DFT results

Formula, Symmetry, Case, Theory, Remark, Surface energy [J m-2]
BaS, P63/mmc, "(11-20) surface, 6.6 Å film", PBEsol, -, 0.70
α-LiAlO2, R-3m, "(11-20) surface, 5.7 Å film", PBEsol+D3(BJ), doubtful: it includes the strain energy of another functional's geometry, 2.81
LaO₂Rb, "R3̄m, rhombohedral", "(112̄0)-oriented surface, film thickness 5.6 Å", PBE+D3, doubtful: it includes the strain energy of another functional's geometry, 1.09
NbV, "Cmmm, orthorhombic", "(010)-oriented surface, film thickness 9.3 Å", PBEsol, doubtful: it includes the strain energy of another functional's geometry, 2.45